Computed values

According to hybrid DFT (HSE06), Ca3YAl8 [No. 156] has a density of electronic states g(E) within roughly 0.4 eV on either side of the Fermi level of 0.438 states/eV per atom.

At the hybrid DFT (HSE06) level, a neutral Zn vacancy (site 3 of 4) in Sr3Zn11 [C2/m] (28-atom cell) shows a density of electronic states g(E) within roughly 0.4 eV on either side of the Fermi level of 0.375 states/eV per atom.

At the optPBE-vdW level, a neutral phosphorus vacancy (V_P) (4-fold site) in Sr3Ag2Zn2P4 [No. 164] (supercell of 33 atoms) shows a density of electronic states g(E) within roughly 0.4 eV on either side of the Fermi level of 0.165 states/eV per atom.

According to DFT (r2SCAN), Ti2CoGa [P4/mmm] has a density of electronic states g(E) within roughly 0.4 eV on either side of the Fermi level of 0.939 states/eV per atom.

According to DFT (LDA), a neutral strontium vacancy (V_Sr) in SrPd3Si [No. 129] (supercell of 40 atoms) has a density of electronic states g(E) within roughly 0.4 eV on either side of the Fermi level of 0.422 states/eV per atom.

According to DFT (r2SCAN), neutral hydrogen at an interstitial site (H_i) in Rh2PdZn3 [No. 123] (supercell of 24 atoms) has a density of electronic states g(E) within roughly 0.4 eV on either side of the Fermi level of 0.356 states/eV per atom.

At the HISS level, CoAu2CuSn4 [P2/m] shows a density of electronic states g(E) within roughly 0.4 eV on either side of the Fermi level of 0.317 states/eV per atom.

At the BEEF-vdW level, FeNi6Ge [No. 123] shows a density of electronic states g(E) within roughly 0.4 eV on either side of the Fermi level of 0.800 states/eV per atom, a spin polarisation in the vicinity of the Fermi level of -39.18 % and a maximum local spin moment of 2.922 μ_B.

At the hybrid DFT (HSE06) level, PtPd5Cu6 [No. 12] shows a density of electronic states g(E) within roughly 0.4 eV on either side of the Fermi level of 0.515 states/eV per atom.

At the DFT (r2SCAN) level, neodymium-site yttrium (Y_Nd) in NdPt5 [No. 191] (on 1 of 6 sublattice sites) shows a density of electronic states g(E) within roughly 0.4 eV on either side of the Fermi level of 0.985 states/eV per atom, a spin polarisation in the vicinity of the Fermi level of 38.55 %, a M_tot per cell of 16.38 μ_B and a maximum local spin moment of 3.294 μ_B.

At the DFT (PBEsol) level, Ca substituting for Ba (20-fold site) in BaPt3 [C2/m] (1 in 9) shows a density of electronic states g(E) within roughly 0.4 eV on either side of the Fermi level of 0.573 states/eV per atom.

According to DFT (PBEsol), Fe25Ir2 [Immm] (close pair) (remark: doubtful) has a density of electronic states g(E) within roughly 0.4 eV on either side of the Fermi level of 1.387 states/eV per atom, a spin polarisation in the vicinity of the Fermi level of -0.51 %, a M_tot per cell of 4.284 μ_B and a maximum local spin moment of 1.634 μ_B.

According to DFT (LDA), CuNiAl4Ru4 [No. 83] has a density of electronic states g(E) within roughly 0.4 eV on either side of the Fermi level of 0.739 states/eV per atom.

At the r²SCAN+SOC level, Ge substituting for Ga in Ir2Ni5Ga [Fmmm] (1 in 4) shows a density of electronic states g(E) within roughly 0.4 eV on either side of the Fermi level of 1.233 states/eV per atom.

According to DFT (PBEsol), CrPd9Au2 [No. 123] (remark: not the ground state) has a density of electronic states g(E) within roughly 0.4 eV on either side of the Fermi level of 1.228 states/eV per atom, a spin polarisation in the vicinity of the Fermi level of 20.24 % and a maximum local spin moment of 2.640 μ_B.

According to hybrid DFT (HSE06), Mg3PdAl3Ge2 [No. 189] has a density of electronic states g(E) within roughly 0.4 eV on either side of the Fermi level of 0.188 states/eV per atom, a G_VRH of 45.56 GPa, an E_VRH of 115.4 GPa, a C11 of 149.6 GPa, a C12 of 48.38 GPa and a C13 of 53.58 GPa.

At the PBEsol+U level, Mg2VO4 [No. 227] shows a density of electronic states g(E) within roughly 0.4 eV on either side of the Fermi level of 0.341 states/eV per atom, a spin polarisation in the vicinity of the Fermi level of 100 % and a maximum local spin moment of 1.167 μ_B.

According to HISS, Ti3TaAl4 [No. 12] has a density of electronic states g(E) within roughly 0.4 eV on either side of the Fermi level of 0.449 states/eV per atom.

According to hybrid DFT (HSE06), As substituting for Si in ZrPd2Si2 [I4/mmm] (1 in 10) has a density of electronic states g(E) within roughly 0.4 eV on either side of the Fermi level of 0.360 states/eV per atom.

According to DFT (PBEsol), zinc-site gallium (Ga_Zn) in Sc2TiZnN [No. 10] (on 1 of 6 sublattice sites) has a density of electronic states g(E) within roughly 0.4 eV on either side of the Fermi level of 0.566 states/eV per atom.

At the EV93 level, a neutral tungsten-on-vanadium antisite defect (W_V) (5-fold site) in ordered WVS2.5Te1.5 [No. 6] (supercell of 24 atoms) shows a density of electronic states g(E) within roughly 0.4 eV on either side of the Fermi level of 0.451 states/eV per atom.

At the DFT (r2SCAN) level, CuIn2Te4 [No. 111] shows a density of electronic states g(E) within roughly 0.4 eV on either side of the Fermi level of 0.608 states/eV per atom.

At the hybrid DFT (HSE06) level, a neutral Pb vacancy in PbPdO2 [Imma] (32-atom cell) shows a density of electronic states g(E) within roughly 0.4 eV on either side of the Fermi level of 0.251 states/eV per atom.

According to hybrid DFT (HSE06), zirconium-site tungsten (W_Zr) in AlB2-type ZrB2 (on 1 of 8 sublattice sites) has a density of electronic states g(E) within roughly 0.4 eV on either side of the Fermi level of 0.142 states/eV per atom.

According to optPBE-vdW, Ru substituting for V (7-fold site) in V5S4 [I4/m] (20% Ru) has a density of electronic states g(E) within roughly 0.4 eV on either side of the Fermi level of 0.674 states/eV per atom.

At the MS-B86bl level, a neutral Pd interstitial in PtPdSn4 [P4/mmm] (24-atom cell) shows a density of electronic states g(E) within roughly 0.4 eV on either side of the Fermi level of 0.405 states/eV per atom.

According to WC, ZrTaCo3Ni [No. 160] (remark: doubtful: the average over energy may be far from the value at the Fermi level itself, and can even change the other way) has a density of electronic states g(E) within roughly 0.4 eV on either side of the Fermi level of 1.283 states/eV per atom.

At the DFT (PBEsol) level, NbRhAs2 [No. 62] shows a density of electronic states g(E) within roughly 0.4 eV on either side of the Fermi level of 0.458 states/eV per atom, a G_VRH of 91.96 GPa, an E_VRH of 235.8 GPa, a Poisson's ratio (Voigt–Reuss–Hill average) of 0.282, a v_L (polycrystal) of 5.800 km s⁻¹ and a transverse acoustic velocity v_T in polycrystalline form of 3.196 km s⁻¹.

At the DFT (PBEsol) level, Nb3Mo [P4/mmm] shows a density of electronic states g(E) within roughly 0.4 eV on either side of the Fermi level of 1.103 states/eV per atom.

At the TM level, YScB4 [No. 191] shows a density of electronic states g(E) within roughly 0.4 eV on either side of the Fermi level of 0.312 states/eV per atom.

According to DFT (r2SCAN), N substituting for C (next to 3 Nb and 3 Ta) in VNb2TaC4 [R-3m] (1 in 16) has a density of electronic states g(E) within roughly 0.4 eV on either side of the Fermi level of 0.386 states/eV per atom.

According to hybrid DFT (HSE06), Ge substituting for As in Cu3AsS4 [I-42m] (1 in 4) has a density of electronic states g(E) within roughly 0.4 eV on either side of the Fermi level of 0.238 states/eV per atom.